Simulation summary

Task: estimate the r2SCAN meta-GGA result for SrLa₃Ru in Cmmm.
Answer: free-carrier plasma frequency 2.28 eV, rms Fermi velocity ⟨v_F²⟩^(1/2) 2.72 ×10⁵ m/s, figure of merit ρ0λ 27.8 ×10⁻¹⁶ Ω m², lowest free-carrier plasma energy 2.16 eV, maximum plasma frequency 2.43 eV and product of bulk resistivity and mean free path (ρ0λ) along the optimal axis 23.1 ×10⁻¹⁶ Ω m²

Task: estimate the r2SCAN meta-GGA result for La2Pd3PtP4 in P-4m2.
Answer: free-carrier plasma frequency 3.82 eV, rms Fermi velocity ⟨v_F²⟩^(1/2) 5.91 ×10⁵ m/s, figure of merit ρ0λ 20.6 ×10⁻¹⁶ Ω m², lowest free-carrier plasma energy 2.52 eV, maximum plasma frequency 4.32 eV and product of bulk resistivity and mean free path (ρ0λ) along the optimal axis 15.8 ×10⁻¹⁶ Ω m²

Q: What does r2SCAN meta-GGA give for BaSi₆ in Im-3m?
A: The elastic modulus c11 is 134 GPa, the elastic modulus c12 is 48.4 GPa and the elastic modulus c44 is 5.9 GPa.

Q: What does r2SCAN meta-GGA give for cubic SrRuO₃ in Pm-3m?
A: The minimum Ru–O interatomic distance is 1.97 Å and the minimum Sr–O interatomic distance is 2.78 Å.

Task: estimate the r2SCAN+U+rVV10 result for LiTlMnBr6 in P312.
Answer: net magnetic moment μ 0.00 Bohr magnetons per atom

Task: estimate the r2SCAN+U+rVV10 result for V3TeI4Cl3 in Cm.
Answer: I 5p electron count per atom (filled states) 5.3, occupied I 5p band centre relative to the VBM -2.32 eV, Cl 3p electron count per atom (filled states) 5.5 and occupied Cl 3p band centre relative to the VBM -3.78 eV

Task: estimate the r2SCAN meta-GGA result for MgRhAs in P4/nmm.
Answer: unscreened Drude plasma energy 3.50 eV, smallest principal value of unscreened ħω_p 3.26 eV, lowest plasmon excitation energy 2.20 eV, width of the transparent window on the high-energy side of the plasmon 0.00 eV, total solar absorptance of an opaque surface 50 % and luminous transmittance of a 10 nm thick film 46 %

Q: What does r2SCAN meta-GGA give for Nb₅Pt₄Zn in P4/mmm?
A: The imaginary part of the dielectric constant due to interband transitions at 0.5 eV is 50, the imaginary part of the dielectric constant due to interband transitions at 0.75 eV is 33, the imaginary part of the dielectric constant due to interband transitions at 1 eV is 32, the imaginary part of the dielectric constant due to interband transitions at 1.25 eV is 35, the imaginary part of the dielectric constant due to interband transitions at 1.5 eV is 38 and the imaginary part of the dielectric constant due to interband transitions at 2 eV is 28.

Task: estimate the HSE06 hybrid DFT result for La₃MnO₆ in Cmc2₁.
Answer: calculated bandgap energy 2.25 eV

Task: estimate the r2SCAN meta-GGA result for Ba₂Pd₃In in R-3m.
Answer: reflectivity for light of wavelength 450 nm 44 %, reflectivity for light of wavelength 550 nm 47 %, reflectivity for light of wavelength 633 nm 45 % and reflectivity for light of wavelength 650 nm 45 %

Task: estimate the r2SCAN meta-GGA result for Sc₆NiGa₅ in Cmmm.
Answer: ΔHf -0.61 eV/atom

Q: What does r2SCAN+rVV10 give for C₂H₄N₈O₂Zn in C2/c?
A: The DOS effective mass md* of the conduction band is 6.7 m₀, the conduction-band effective DOS at 300 K is 4.3e+20 cm⁻³, the ΔE to next CB is 0.06 eV, the hole effective mass is 20 m₀, the hole DOS mass mdh is 19 m₀ and the effective DOS Nv (T = 300 K) is 2.1e+21 cm⁻³.

Task: estimate the r2SCAN meta-GGA result for VAuGa in C2/m.
Answer: net magnetic moment μ 0.00 Bohr magnetons per atom

Q: What does r2SCAN meta-GGA give for PtCu₂Zn₅ in I4/mmm?
A: The density of states at the Fermi level is 0.25 per eV per atom.

Q: What does r2SCAN meta-GGA give for ScMoNi₆ in Pmm2?
A: The reflectivity for light of wavelength 450 nm is 60 %, the reflectivity for light of wavelength 550 nm is 61 %, the reflectivity for light of wavelength 633 nm is 63 % and the reflectivity for light of wavelength 650 nm is 63 %.

Task: estimate the r2SCAN+U result for BaUO₃ in Imma.
Answer: DOS effective mass md* of the conduction band 2.6 m₀, conduction-band effective DOS at 300 K 1.1e+20 cm⁻³, energy distance to the next-lowest conduction band with the same spin orientation 0.02 eV, hole effective mass 5.8 m₀, hole DOS mass mdh 5.9 m₀ and effective DOS Nv (T = 300 K) 3.6e+20 cm⁻³